First-principles data

r2SCAN+SOC predicts that the point defect V_Nb× (site 4 of 7) in TaNb15 (Cmmm) (32-atom host supercell) has a density of states within about 0.4 eV of the Fermi energy of 1.319 states/eV per atom.

PET-OMat-S (machine-learned potential) gives the (001) surface of Ni4InSn6 (I-42m) (14.1 Å film) a specific surface energy of 0.51 J/m2.

r2SCAN meta-GGA predicts that La substituting for Ca (4-fold site) in Ca4PdN2 (Cmcm) (1 in 16) has a ΔE_sub of -0.91 eV.

SevenNet-l3i5 (machine-learned potential) gives the point defect V_Sn× in Ru2GeSn (P4/mmm) (32-site supercell, all Δμ = 0 relative to the elemental phases) (remark: doubtful: it relaxed to a cell whose proportions differ from the given one's by over 8%) a formation enthalpy of -0.12 eV.

r2SCAN meta-GGA gives the (100) surface of NbVO5 (P4/nmm) (16.9 Å thick) an ionisation energy of 7.75 eV.

r2SCAN meta-GGA gives Sr2CaPd3Sb4 (P-4m2) an a-axis lattice constant of 4.638 angstrom and a unit-cell edge length c of 11.91 angstrom.

GGA-PBEsol gives Pd2As3N (P21) a density of states within about 0.4 eV of the Fermi energy of 0.293 states/eV per atom and a ΔE_mix vs. Pa-3 PdN2 and Pa-3 PdAs2 of 219.9 meV per atom.

r2SCAN meta-GGA gives a (110)-oriented film of Ba4Mg5Y (~12 Å thick, indexed on the ordered crystal's axes, outermost Ba replaced by Sr) a density of states within about 0.2 eV of the Fermi energy of 1.051 states/eV per atom.